DFT results

Formula & Symmetry & System & Method & Remark & Result \\
\hline
Ti3AsSe3 & P63/m & (0001) surface, 8.8 Å film & TM & doubtful: it includes the strain energy of another functional's geometry & surface energy σ 1.12 J m-2 \\
HfPdSi & P2$_1$/m & - & r2SCAN+D3(BJ) & - & density of electronic states g(E) within roughly 0.4 eV on either side of the Fermi level 0.282 states/eV per atom \\
Zr$_2$N$_2$O & I4/mmm & (100) slab, film thickness 12.0 Å & HISS & - & computed minimum direct band gap 4.100 eV \\
Nb$_3$W$_9$S$_{16}$Cl$_2$Te$_6$ & Cm & large pair separation & SG4 & - & density of electronic states g(E) within roughly 0.4 eV on either side of the Fermi level 0.228 states/eV per atom \\